Computed values

According to r²SCAN+rVV10, triclinic bismuth ruthenium oxide BiRuO5 (P1) has a shear modulus of 14 GPa and a Young's modulus of 35 GPa.
At the RPBE level, a (001)-oriented surface of tetragonal zirconium tantalum silicide Zr2TaSi2 (P4/mbm) (slab: large) shows an adsorption energy of H by RPBE of -1.01 eV, an adsorption energy of OH by RPBE of -2.297 eV and an adsorption energy of H less that of OH by RPBE of 1.28 eV.
At the HSE06 hybrid DFT level, In2AsP (P-4m2) shows a calculated band gap of 0.8 eV.
According to HSE06 without dispersion (on r²SCAN+D4's structures), tetradymite (Bi2Te2S) (R-3m) (scheme: MBD-FI, parts: layers) has an exfoliation energy in HSE06 without a dispersion term of 1.0 meV/Å².